First-principles data

Formula, Space group, Case, Theory, Remark, Substitutional energy [eV]
Sc2NbPt9, P4/mmm, "Ni substituting for Pt (site 2 of 4), 1 in 18", r2SCAN+rVV10, -, 0.85
Cd₃Zn₃SeTe₅, "P1, no. 1", "Ag-on-Cd substitution (site 2 of 3), 1/6 substitution", SOGGA, doubtful: it includes the strain energy of another functional's geometry, 1.06
Cd₈S₅SeTe₂, "Pmm2, no. 25", "Hg-on-Cd substitution (site 1 of 6), 1/16 substitution", MACE-MPA-0 (machine-learned potential), -, 0.78
Y5Ag2In, I4/mcm, "Hg substituting for In, 1 in 4", DFT (PBEsol), -, 0.09
In₃AlAsSb₃, "Amm2, no. 38", "Ge-on-As substitution, 1/4 substitution", r2SCAN+D3(BJ), -, 1.23
Te2Se, R3m, "P substituting for Se, 1 in 16", HSE06+D3(BJ), doubtful: it includes the strain energy of another functional's geometry, 1.37
Ag2CuPSe4, I-4, "As substituting for P, 1 in 5", hybrid DFT (HSE06), doubtful: it includes the strain energy of another functional's geometry, 0.30
Hf₃Co₂Cu₃, "P31m, no. 157", "Ir-on-Co substitution, 1/6 substitution", optB88-vdW, doubtful: it includes the strain energy of another functional's geometry, -0.63